Simulation summary

[ωB97M-V//PBE0-D3(BJ)] the gas-phase reaction InEt3 → InHEt2 + C2H4 (remark: not checked against measurements): 298 K reaction enthalpy = 96.5 kJ mol⁻¹, ΔG_rxn at 298 K and 1 bar = 51 kJ mol⁻¹, ΔG_rxn at 500 K and 1 bar = 18 kJ mol⁻¹, ΔG_rxn at 700 K and 1 bar = -15 kJ mol⁻¹
[r²SCAN] amorphous InGaZnO4 of low density (4.75 g/cm³), Ga atom (bonded to 4 O; 2.33 Å from the defect) at interstitial H (charge -1; as a hydroxyl; nearest metals Ga at 2.3 Å, In at 2.6 Å, Zn at 3.0 Å, Ga at 3.1 Å and In at 3.1 Å) (remark: not checked against measurements; a learned potential made the glass; metals trap two of the electrons, and in HSE06 such forms are almost never as stable as charge +1; without the cell's charged background, about 0.2 eV higher per unit of positive charge; with the core hole its sign may differ): initial-state ΔBE(Ga 1s) vs. the Ga mean in the defect-free film = -0.06 eV, initial-state ΔBE(Ga 1s) vs. the same atom without the defect = 0.10 eV
[B2GP-PLYP-D3(BJ)//ωB97X-D3(BJ)] reaction SiI4(g) + e⁻ → SiI3⁺(g) + I(g) + 2e⁻ (remark: not checked against measurements): thermochemical threshold at 0 K = 9.96 eV
[LAK on r2SCAN geometries] amorphous gallium-zinc oxide (1:2 Ga:Zn), O atom (bonded to 1 Ga and 2 Zn; 3.54 Å from the defect) at an O vacancy (charge 0; the missing O was bonded to 2 Ga and 1 Zn; nearest metals Ga at 1.5 Å, Ga at 1.6 Å, Zn at 2.0 Å, Zn at 2.7 Å and Zn at 3.6 Å) (remark: such values missed their lab check; a learned potential made the glass): ¹⁷O QCC (C_Q) = 4.76 MHz
[LAK with a full core hole on r2SCAN geometries] amorphous Ga2O3, O atom (neighbours Ga at 1.85 Å (which has 5 O), Ga at 1.94 Å (5 O), Ga at 2.00 Å (5 O)), undefected host, quenched structure no. 3, broadening width 1 eV, energies corrected to reproduce the experimental peak in ZnO (remark: such values missed their lab check; a learned potential made the glass): oxygen K-edge photoabsorption onset (defined by σ reaching 0.25 Mb) = 532.81 eV, center of gravity of the O K-edge absorption from 528 to 548 eV = 538.74 eV, energy of the 1st of 2 peaks in the oxygen K-edge X-ray absorption spectrum = 534.6 eV, energy of the 2nd of 2 peaks in the O K-edge XANES = 538.1 eV
[PBE0-D3(BJ)] gas-phase reaction Y(EtCp)3 → Y(EtCp)2 + EtCp: d_min(Y-C) to the leaving ligand in the reactant = 2.644 Å, d_max(Y-C) to the leaving ligand in the reactant = 2.715 Å, Σ(Wiberg-Mayer bond orders) to the leaving ligand = 0.99, net Bader charge on the leaving group in the reactant = -0.65 e, vertical bond dissociation energy, electronic energy only = 431 kJ mol⁻¹
[ωB97M-V//ωB97X-D3(BJ)] unimolecular decomposition of BCl2(O2CH)(g) to BCl(O2CH)(g) and Cl(g) (remark: not checked against measurements): D_0 = 4.41 eV
[TASK on r2SCAN geometries] Bi-doped SiGe (F-43m, 6.25% of Si sites substituted, 1.5×10²¹ cm⁻³), chemically ordered alloy, periodic neutral impurities, r2SCAN lattice of the undoped host, spin-orbit coupling neglected (remark: not checked against measurements): Fermi level relative to the conduction band minimum in the rigid-band model of the undoped host with the same number of electrons = 0.369 eV, rigid-band density of states at the Fermi level of the undoped host at the same electron concentration = 6.4e+21 per eV per cm³